Simulation summary

Fe$_{3}$Ni$_{2}$ (R$\bar{3}$m), (0001) face; r2SCAN; γ$_{surf}$: 2.38 J m-2
corundum-type Mg$_{4}$Ta$_{2}$O$_{9}$; r2SCAN; lattice thermal conductivity along the most conductive direction at 300 K (r2SCAN): 8.50 W/m·K